Calculated properties

According to DFT (PBEsol), a lone S ad-atom on Al(111) (remark: the same calculation in r2SCAN+rVV10 missed its lab check on barriers) has an activation energy for adatom hopping along the easiest direction of 0.479 eV.
According to r²SCAN+rVV10, one Co adatom on the Rh(111) surface biaxially compressed by 1.5% (remark: not checked against measurements; the slab's magnetism may be an artefact) has an activation energy for adatom hopping along the easiest direction of 0.121 eV.
According to DFT (PBEsol), one W atom adsorbed on two Ag monolayers grown pseudomorphically on Mo(110) (remark: not checked against measurements; the adatom is metastable, as it's lower once it enters or rearranges the surface; it may sink or react before it hops; probably depends on the cell's size; the added element's arrangement is assumed) has an activation energy for adatom hopping along the easiest direction of 0.408 eV and a hopping diffusion barrier E_hop along the next-easiest direction after the easiest of 0.428 eV.
According to r²SCAN+rVV10, a single W adatom on a pseudomorphic Ru monolayer on W(110) (remark: not checked against measurements; a lower route may have been missed; a lower site may have been missed; the adatom is metastable, as it's lower once it enters or rearranges the surface; it may sink or react before it hops; the slab's magnetism may be an artefact; the clean slab's structure differs between functionals; the added element's arrangement is assumed) has an activation energy for adatom hopping along the easiest direction of 0.842 eV and an adatom–surface atom exchange barrier, Eex of 0.522 eV.
At the DFT (PBEsol) level, a single W adatom on 1 ML pseudomorphic Pt/Ir(111) (remark: not checked against measurements; the added element's arrangement is assumed) shows an activation energy for adatom hopping along the easiest direction of 0.354 eV and an adatom–surface atom exchange barrier, Eex of 1.002 eV.
According to r²SCAN+rVV10, a single Co adatom on Ru(0001) with Ga in a quarter of its top layer (remark: not checked against measurements; the slab's magnetism may be an artefact; the added element's arrangement is assumed) has an activation energy for adatom hopping along the easiest direction of 0.381 eV.